Computed values

Formula & Symmetry & Case & Method & Remark & Result \\
\hline
Mg2ZnAl3Sb3Te3 & Cm & - & hybrid DFT (HSE06) & - & E_f -0.55 eV per atom \\
In3AlP3As & Cm & neutral In vacancy (site 2 of 2), 32-atom cell, from the pure elements & hybrid DFT (HSE06) & doubtful: it includes the strain energy of another functional's geometry & defect formation enthalpy ΔH_f 3.84 eV \\
AuYO & P4/nmm & La_Y center, on 1 of 8 sublattice sites & hybrid DFT (HSE06) & - & ΔE_sub 0.37 eV \\
Mg5Sr & P4/mmm & - & hybrid DFT (HSE06) & doubtful & density of states N(E) averaged over approximately E_F ± 0.4 eV 0.380 states/eV per atom \\
SnCu2MgSe4 & P-42m & - & hybrid DFT (HSE06) & - & E_f -0.65 eV per atom \\
BiSnAu & F-43m & - & DFT (PBEsol) & - & incompressibility 75 GPa \\
Cr2MnGeS6 & R3 & H_i^0 center, simulation box of 30 atoms & PBEsol+DMFT & - & largest paramagnetic-state d-shell local moment at long times 4.615 Bohr magnetons; max. instantaneous d moment 4.659 Bohr magnetons \\
δ′-dititanium nitride & I41/amd & substitutional vanadium on the Ti site, dopant: V, 25% & DFT (PBEsol) & - & density of states N(E) averaged over approximately E_F ± 0.4 eV 0.562 states/eV per atom \\